Simulation summary

Task: estimate the PBE0@PBE result for HgZn3Se4 (P3m1).
Answer: calculated band gap 1.8 eV

Task: estimate the HSE06@PBE result for GeSi2O6 (C222).
Answer: calculated band gap 6.4 eV

Task: estimate the optB88-vdW result for a 2D sheet of GeSe.
Answer: calculated band gap 2.4 eV

Q: What does LDA give for TaWS2Se2 (P3m1, #156) (biaxial ε∥ = +3%, (0001) plane)?
A: The calculated band gap is 0.0 eV.